r2SCAN+rVV10 run on a-H₂₂N₁₇Si₆₁ (2.310 g/cc) (remark: a learned potential made the glass) finished: Young's modulus (Y) = 104 GPa, mean coordination number (MCN) = 3.77, mean bond length ⟨d⟩ = 2.125 Å, formation energy E_f = -0.125 eV atom⁻¹, pressure = 2.3 GPa
r2SCAN+rVV10 run on amorphous B45C38H17 at 2.522 g/cm³ (remark: a learned potential made the glass) finished: Young's modulus (Y) = 370 GPa, mean coordination number (MCN) = 4.53, mean bond length ⟨d⟩ = 1.642 Å, formation energy E_f = 0.321 eV atom⁻¹, pressure = 15 GPa
r2SCAN+rVV10 run on a-Si₆₅C₂₉N₆ (2.291 g/cc) (remark: a learned potential made the glass) finished: Young's modulus (Y) = 136 GPa, mean bond length ⟨d⟩ = 2.069 Å, formation energy E_f = 0.212 eV atom⁻¹, pressure = -6.9 GPa
r2SCAN+rVV10 run on a-Si₅₉C₄₁ (2.474 g/cc) (remark: a learned potential made the glass) finished: Young's modulus (Y) = 184 GPa, mean bond length ⟨d⟩ = 2.014 Å, formation energy E_f = 0.283 eV atom⁻¹, pressure = -7.3 GPa
r2SCAN+rVV10 run on a-B₃₇C₈H₃₀N₂₅ (2.038 g/cc) (remark: a learned potential made the glass) finished: Young's modulus (Y) = 166 GPa, mean coordination number (MCN) = 3.55, mean bond length ⟨d⟩ = 1.524 Å, formation energy E_f = -0.470 eV atom⁻¹, pressure = 4.7 GPa
r2SCAN+rVV10 run on a-N₁₀Si₉₀ (2.263 g/cc) (remark: a learned potential made the glass) finished: Young's modulus (Y) = 118 GPa, mean bond length ⟨d⟩ = 2.287 Å, formation energy E_f = 0.0992 eV atom⁻¹, pressure = -2.8 GPa
r2SCAN+rVV10 run on a-Si₄₁C₂₉N₂₂B₈ (2.530 g/cc) (remark: a learned potential made the glass) finished: Young's modulus (Y) = 221 GPa, mean bond length ⟨d⟩ = 1.841 Å, formation energy E_f = -0.233 eV atom⁻¹, pressure = -12 GPa
r2SCAN+rVV10 run on amorphous Si71N23H6 at 2.285 g/cm³ (remark: a learned potential made the glass) finished: Young's modulus (Y) = 124 GPa, mean coordination number (MCN) = 3.71, mean bond length ⟨d⟩ = 2.140 Å, formation energy E_f = -0.209 eV atom⁻¹, pressure = -3.8 GPa
r2SCAN+rVV10 run on a-Si₉₄N₆ (2.399 g/cc) (remark: a learned potential made the glass) finished: Young's modulus (Y) = 121 GPa, mean coordination number (MCN) = 3.94, mean bond length ⟨d⟩ = 2.299 Å, formation energy E_f = 0.169 eV atom⁻¹, pressure = 0.82 GPa
r2SCAN+rVV10 run on a-C₅H₇Si₈₈ (2.274 g/cc) (remark: a learned potential made the glass) finished: Young's modulus (Y) = 112 GPa, mean coordination number (MCN) = 3.95, mean bond length ⟨d⟩ = 2.320 Å, formation energy E_f = 0.271 eV atom⁻¹, pressure = -0.15 GPa
r2SCAN+rVV10 run on amorphous Si at 2.308 g/cm³ (remark: a learned potential made the glass) finished: Young's modulus (Y) = 123 GPa, mean coordination number (MCN) = 4.01, mean bond length ⟨d⟩ = 2.357 Å, formation energy E_f = 0.243 eV atom⁻¹, pressure = 0.12 GPa
r2SCAN+rVV10 run on amorphous Si54H46 at 1.848 g/cm³ (remark: a learned potential made the glass) finished: Young's modulus (Y) = 55.1 GPa, mean coordination number (MCN) = 4.00, mean bond length ⟨d⟩ = 2.331 Å, formation energy E_f = 0.155 eV atom⁻¹, pressure = 2.5 GPa
r2SCAN+rVV10 run on amorphous N55Si45 at 3.076 g/cm³ (remark: a learned potential made the glass) finished: Young's modulus (Y) = 275 GPa, mean coordination number (MCN) = 3.58, mean bond length ⟨d⟩ = 1.794 Å, formation energy E_f = -1.01 eV atom⁻¹, pressure = -2.3 GPa
r2SCAN+rVV10 run on a-H₁₈Si₈₂ (2.139 g/cc) (remark: a learned potential made the glass) finished: Young's modulus (Y) = 93.9 GPa, mean coordination number (MCN) = 3.99, mean bond length ⟨d⟩ = 2.354 Å, formation energy E_f = 0.234 eV atom⁻¹, pressure = 0.31 GPa
r2SCAN+rVV10 run on a-H₃₇Si₆₃ (1.832 g/cc) (remark: a learned potential made the glass) finished: Young's modulus (Y) = 55.0 GPa, mean coordination number (MCN) = 3.99, mean bond length ⟨d⟩ = 2.349 Å, formation energy E_f = 0.179 eV atom⁻¹, pressure = 0.39 GPa
r2SCAN+rVV10 run on a-B₇₅N₁₅Si₁₀ (2.356 g/cc) (remark: a learned potential made the glass) finished: Young's modulus (Y) = 271 GPa, mean coordination number (MCN) = 4.87, mean bond length ⟨d⟩ = 1.781 Å, formation energy E_f = -0.0273 eV atom⁻¹, pressure = -5.1 GPa
r2SCAN+rVV10 run on a-C₆₁H₁₄Si₂₅ (2.290 g/cc) (remark: a learned potential made the glass) finished: Young's modulus (Y) = 163 GPa, mean coordination number (MCN) = 3.53, mean bond length ⟨d⟩ = 1.753 Å, formation energy E_f = 0.372 eV atom⁻¹, pressure = 0.45 GPa
r2SCAN+rVV10 run on a-N₄₉Si₃₅C₁₆ (2.818 g/cc) (remark: a learned potential made the glass) finished: Young's modulus (Y) = 229 GPa, mean coordination number (MCN) = 3.31, mean bond length ⟨d⟩ = 1.713 Å, formation energy E_f = -0.604 eV atom⁻¹, pressure = -1.9 GPa
r2SCAN+rVV10 run on a-C₅H₇N₇Si₈₁ (2.258 g/cc) (remark: a learned potential made the glass) finished: Young's modulus (Y) = 113 GPa, mean coordination number (MCN) = 3.90, mean bond length ⟨d⟩ = 2.256 Å, formation energy E_f = 0.146 eV atom⁻¹, pressure = -1.4 GPa
r2SCAN+rVV10 run on a-H₄₈Si₅₂ (1.769 g/cc) (remark: a learned potential made the glass) finished: Young's modulus (Y) = 45.9 GPa, mean bond length ⟨d⟩ = 2.338 Å, formation energy E_f = 0.163 eV atom⁻¹, pressure = 1.5 GPa
r2SCAN+rVV10 run on a-Si₅₃C₄₇ (2.670 g/cc) (remark: a learned potential made the glass) finished: Young's modulus (Y) = 251 GPa, mean bond length ⟨d⟩ = 1.961 Å, formation energy E_f = 0.198 eV atom⁻¹, pressure = -12 GPa
r2SCAN+rVV10 run on amorphous C43H41Si16 at 1.973 g/cm³ (remark: a learned potential made the glass) finished: Young's modulus (Y) = 106 GPa, mean bond length ⟨d⟩ = 1.775 Å, formation energy E_f = 0.0897 eV atom⁻¹, pressure = 3.1 GPa
r2SCAN+rVV10 run on a-C₆₃H₃₇ (1.638 g/cc) (remark: a learned potential made the glass) finished: Young's modulus (Y) = 81.7 GPa, mean coordination number (MCN) = 3.22, mean bond length ⟨d⟩ = 1.443 Å, formation energy E_f = 0.175 eV atom⁻¹, pressure = 1.8 GPa
r2SCAN+rVV10 run on a-C₅₆H₄₄ (1.827 g/cc) (remark: a learned potential made the glass) finished: Young's modulus (Y) = 122 GPa, mean coordination number (MCN) = 3.39, mean bond length ⟨d⟩ = 1.467 Å, formation energy E_f = 0.122 eV atom⁻¹, pressure = 7.8 GPa